Q: What does HSE06 hybrid DFT give for substitutional vanadium on the silicon site in the vicinity of the polar-face 4H-SiC/SiO2 interface (SiC side of interface 2 between C-face 4H-SiC(000-1) and SiO2, depth 1.3 Å, site with bonds to 4 C) (remark: one site in one model)?
A: The fixed-geometry +1 → 0 level above the valence-band edge of 4H-SiC is 1.35 eV, the structural relaxation energy after vertical charging, q = +1 to q = 0 is 0.42 eV, the fixed-geometry 0 → +1 level above the valence-band edge of 4H-SiC is 0.52 eV, the structural relaxation energy after vertical charging, q = 0 to q = +1 is 0.42 eV and the mass-weighted displacement ΔQ between charge states +1 and 0 is 0.9 amu^½ Å.